DFT results

According to rev-vdW-DF2, an Au adatom on bare InAs(110) (remark: the same calculation in r2SCAN+rVV10 missed its lab check on metal adatoms; the adatom is metastable, as it's lower once it enters or rearranges the surface) has an Eb of the adatom relative to the free atom (negative = bound) of -2.271 eV.
At the r2SCAN meta-GGA level, an O atom (bonded to 2 Ga and 1 Zn; to 1 In, 2 Ga and 1 Zn without the defect; 2.59 Å from the defect) at interstitial H (charge -1; as a hydroxyl; nearest metals Zn at 2.4 Å, Ga at 2.5 Å, In at 2.6 Å, Zn at 2.7 Å and Zn at 2.7 Å) in non-crystalline In–Ga–Zn oxide with [In]:[Ga]:[Zn] = 1:4:1 (remark: not checked against measurements; a learned potential made the glass; it may ionize in a larger cell; metals trap two of the electrons, and in HSE06 such forms are almost never as stable as charge +1; without the cell's charged background, about 0.2 eV higher per unit of positive charge; with the core hole its sign may differ) shows an O 1s XPS binding energy shift (initial-state approximation) referenced to the mean of all O sites in the defect-free film of -0.49 eV and an initial-state O 1s core-level binding energy shift relative to the same atom in the defect-free structure of -0.45 eV.